Calculated properties

Crystal  Functional  Remark  Result
amorphous Se62Sb19Si14Ag5  r²SCAN+rVV10  a learned potential made the glass  dens. 4.564 g/cm^3; E 18.3 GPa; average atomic coordination 2.74; avg. bond length 2.500 Å; formation energy -0.250 eV per atom
amorphous TiO2-doped ZrO2 (5 mol% TiO2)  r²SCAN+rVV10  a learned potential made the glass  dens. 5.604 g/cm^3; E 149 GPa; average cation CN 6.77; avg. bond length 2.139 Å; formation energy -3.66 eV per atom
amorphous Si52La35Al13 oxide  r2SCAN  a learned potential made the glass  static relative permittivity 11.3
amorphous N48Si52 (2.501 g/cc)  r²SCAN with HSE06's shift  a learned potential made the glass; this method failed a lab check: refractive index  RI at 633 nm 2.446
amorphous SiO2-P2O5-SrO-Al2O3 (molar ratio 72.6:8.4:15.6:3.4)  r2SCAN  a learned potential made the glass  static relative permittivity 5.73
Fe69Si16Ta10P5 glass  r2SCAN  a learned potential made the glass  dens. 8.309 g/cm^3; average atomic coordination 12.3; avg. bond length 2.603 Å; formation energy -0.0848 eV per atom
amorphous Si63La37 oxide  r²SCAN+rVV10  a learned potential made the glass  dens. 4.082 g/cm^3; E 71.7 GPa; average cation CN 5.20; avg. bond length 2.086 Å; formation energy -3.29 eV per atom
amorphous Hf53Ti47 oxide  r²SCAN with HSE06's shift  a learned potential made the glass  calculated Tauc gap 4.27 eV; RI at 633 nm 2.238
Ni73Si22Al5 glass  r2SCAN  a learned potential made the glass  dens. 7.651 g/cm^3; average atomic coordination 12.0; avg. bond length 2.473 Å; formation energy -0.340 eV per atom
amorphous Si0.92B0.08O0.6N0.9  r2SCAN  a learned potential made the glass  static relative permittivity 6.67
amorphous ZnO-SiO2-B2O3 (molar ratio 41.7:39.3:19)  r2SCAN  a learned potential made the glass  static relative permittivity 6.08
amorphous ZnO-ZrO2-In2O3 (molar ratio 48.8:34.9:16.3)  r²SCAN+rVV10  a learned potential made the glass  dens. 5.890 g/cm^3; E 111 GPa; average cation CN 5.20; avg. bond length 2.085 Å; formation energy -2.37 eV per atom